Calculations on BaPtSb (P-6m2) with GGA-PBEsol yield a volume of 29.0 Å³/atom.

With GGA-PBEsol, we obtain for NbCrGe (P-62m) (+3% uniaxial strain along [0001]) a mean transverse strain of -1.006 %.

With GGA-PBE, we obtain for Pb3C2Ge (P3m1) a volume of 23.6 Å³/atom.

Calculations on Ti3Mo3Cu7 (R3m) with r²SCAN yield a density of states within about 0.4 eV of the Fermi level of 0.983 states/eV per atom.